Simulation summary

Task: estimate the WC result for a neutral Pt-on-Pd antisite (5-fold site) in Ca2PtPd3Si4 [P-4m2] (40-atom cell).
Answer: density of states within about 0.4 eV of the Fermi level 0.458 states/eV per atom

Task: estimate the DD-RSH-CAM result for CuB4O7 [Cmcm] (remark: doubtful).
Answer: calculated widest gap near the Fermi level 9.108 eV

Task: estimate the HSE03 result for SbAt3 [R-3].
Answer: calculated band gap 1.77 eV

Q: What does r²SCAN give for Cs_i⁰ in SrCsF3 [P4/mbm] (30-atom simulation cell, with respect to the elemental phases)?
A: The formation energy is 4.32 eV.

Task: estimate the SOGGA result for the (010) face of SnNiAuIn [C2/m] (4.1 Å thin film) (remark: doubtful: it includes the strain energy of another functional's geometry).
Answer: surface energy 1.11 J/m2

Task: estimate the MACE-MPA-0 (machine-learned potential) result for Ag6Co2Ti3Zr5 [I4mm].
Answer: formation energy -0.06 eV/atom

Q: What does MACE-MPA-0 (machine-learned potential) give for GaAuCa2 [Fm-3m] (remark: without LO-TO splitting)?
A: The highest zone-center phonon is 171 cm-1.

Task: estimate the HSE06 result for a neutral Ga vacancy in InGa2Al5N8 [P-4m2] (32-atom cell).
Answer: mean outward shift of the defect site's first shell of neighbours 0.192 Å and largest shift of a host atom 0.281 Å

Q: What does PBEsol give for Be_Ge (site 2 of 2) in hexagonal FeGe [P6/mmm] (1 in every 18 substituted)?
A: The density of states within about 0.4 eV of the Fermi level is 0.794 states/eV per atom, the spin polarisation near the Fermi level is -53.67 %, the net spin moment of the cell is 23.61 μB and the largest spin moment on one atom is 1.448 μB.

Task: estimate the r2SCAN+rVV10 result for double perovskite RuNiLa2O6.
Answer: magnetic moment 0.40 μB/atom

Task: estimate the r2SCAN+SOC result for the (100) surface of Y3GeTe2 [Immm] (8.4 Å film).
Answer: density of states within about 0.2 eV of the Fermi level 0.521 states/eV per atom

Q: What does PBEsol give for a film with its surfaces parallel to the (11-20) planes of CaGe2 (about 10 Å thick, with magnesium in place of the outermost calcium)?
A: The density of states within about 0.2 eV of the Fermi level is 0.463 states/eV per atom.

Task: estimate the PBEsol+DMFT result for GaFe6 [C2/m].
Answer: largest lasting moment of a d shell in the paramagnet 2.202 μB and largest instantaneous moment of a d shell 2.551 μB

Q: What does HSE06 give for Pd_Cu in In2Cu4TiMg [P4/mmm] (1 in every 16 substituted)?
A: The density of states within about 0.4 eV of the Fermi level is 0.278 states/eV per atom.

Q: What does HSE06 give for the (10-10) face of Ta10Ge7 [P-31m] (13.4 Å thin film)?
A: The work function is 4.70 eV.

Task: estimate the r²SCAN result for Pt2Rh3Ru5 [P3m1].
Answer: formation energy 0.01 eV/atom